First-principles data

| Compound | Case | Functional | Remark | Result |
|---|---|---|---|---|
| Heusler AgAuZn2 | - | PBEsol + Boltzmann transport | the same calculation in r2SCAN missed its lab check | λ_mfp at 295 K, from ρλ/ρe-ph 13.2 nm; electronic mean free path at 295 K, weighted by contribution to the current 14.2 nm |
| gas-phase dissociation SnMe3(tBu)⁺ → SnMe2(tBu) + CH3⁺ | - | ωB97M-V//ωB97X-D3(BJ) | not checked against measurements | ΔE of dissociation at 0 K 5.14 eV |
| the gas-phase dissociation Ru(acac)3⁺ → Ru(acac)2⁺ + acac | acac: acetylacetonato | ωB97M-V//ωB97X-D3(BJ) | not checked against measurements | ΔE of dissociation at 0 K 3.05 eV |
| an adlayer of atomic Al on Co(0001) | 0.85 nm² cell | r²SCAN+rVV10//rev-vdW-DF2 | not checked against measurements; its magnetic state may differ from rev-vdW-DF2's | average formation energy per adsorbed species at 9.4 per square nanometre, referred to solid aluminum -0.62 eV; average formation energy per adsorbed species at 11.8 per square nanometre, referred to solid aluminum -0.67 eV; average formation energy per adsorbed species at 14.1 per square nanometre, referred to solid aluminum -0.68 eV; average formation energy per adsorbed species at 15.3 per square nanometre, referred to solid aluminum -0.64 eV; average formation energy per adsorbed species at 18.8 per square nanometre, referred to solid aluminum -0.31 eV |